First-principles data

Within r2SCAN, the (111) surface of HfTaAl6 (P4/mmm) is found to have a surface energy per unit area of 1.88 J m⁻².